Calculated properties

[RPBE//r2SCAN+rVV10] I adsorbed on clean Ru(10-10), coverage 1.1 nm⁻², reaction 1/2 I2(g) → I(surface), simulation cell with a 0.92 nm² cross-section parallel to the surface (remark: r2SCAN+rVV10 missed its lab check; r2SCAN+rVV10's magnetism here may be an artefact): avg. reaction energy, zero to current coverage = -1.90 eV